[HSE06 hybrid DFT] Ni3Bi2Se2 (C2/m): density of states within about 0.4 eV of the Fermi energy = 0.235 states/eV per atom
[SCAN] HgIr2O6 (P-31m), neutral vacancy on the Ir sublattice (VIr), 27-atom simulation cell (remark: doubtful: the cells may be in different spin or electronic states, so their differences needn't come from the stated change): density of states within about 0.4 eV of the Fermi energy = 0.558 states/eV per atom, spin polarization near EF = 5.76 %, net spin magnetic moment per cell = 1.248 μ_B, maximum spin magnetic moment on a single atom = 0.322 μ_B